With GGA-PBEsol, we obtain for a (11-20)-oriented surface of trigonal Mg2CdHgSe4 (P3m1) (6.4 Å thick layer) a γ_surf of 0.37 J/m².
Calculations on silicon substituting for phosphorus in tetragonal KMoPO5Cl (P4/nmm) (1-in-4 replacement) with HSE yield a theoretical largest spacing between adjacent energy levels near the Fermi level of 2.072 eV, a theoretical energy gap between occupied and unoccupied states of 0.176 eV and a total magnetic moment per cell of 3 Bohr magnetons.
Calculations on a neutral vacancy on the hafnium sublattice in cubic Hf3VC4 (Pm-3m) (relative to the pure elements, supercell of 32 atoms) with HSE (remark: doubtful: it includes the strain energy of another functional's geometry) yield an energy of formation of 7.40 eV.
With r²SCAN, we obtain for a (110)-oriented surface of orthorhombic Zr2Co2Sn (Cmmm) (7.4 Å thick layer) a mean density of states in a window of roughly ±0.2 eV centred on EF of 0.719 states/eV per atom.
Calculations on orthorhombic TaCo2 (Cmcm) with r²SCAN yield a mean density of states in a window of roughly ±0.4 eV centred on EF of 1.236 states/eV per atom, a spin polarization P close to the Fermi level of -15.96 % and a maximum spin magnetic moment on a single atom of 1.689 Bohr magnetons.
With GGA-PBEsol, we obtain for tetragonal Pt6Cu3NiAl6 (I4mm) a mean density of states in a window of roughly ±0.4 eV centred on EF of 0.385 states/eV per atom and a ΔH_mix relative to Pt3Cu2Al3 (P4mm) and Pt3Ni2Al3 (P4mm) of -14.55 meV atom⁻¹.
Calculations on a (100)-oriented surface of tetragonal SrTe3 (P-421m) (11.6 Å thick layer) with GGA-PBEsol yield a γ_surf of 0.23 J/m².
Calculations on the (100) surface of ScMnRuSi2 (I-4m2) (5.8 Å film) with r²SCAN+rVV10 yield a mean density of states in a window of roughly ±0.2 eV centred on EF of 0.477 states/eV per atom, a spin polarization P close to the Fermi level of 0.51 % and a maximum spin magnetic moment on a single atom of 3.677 Bohr magnetons.
With rev-vdW-DF2, we obtain for monoclinic In2SSeTe (Cm) a mean density of states in a window of roughly ±0.2 eV centred on EF of 0.295 states/eV per atom.
With HSE, we obtain for a (100)-oriented surface of tetragonal Cd4SSe2Te (I-42m) (12.2 Å thick layer) (remark: doubtful: the cell's symmetry or starting geometry may have kept it from a lower structure) an E_vac − E_CBM of 3.96 eV.
With MACE-MPA-0 (machine-learned potential), we obtain for orthorhombic ZnIn2SnN4 (Pmm2) a ΘD (elastic) of 382.0 K.
With HSE, we obtain for neutral palladium on the nickel site in cubic MgScPdNi (F-43m) (32 atoms per supercell) a mean density of states in a window of roughly ±0.4 eV centred on EF of 0.485 states/eV per atom.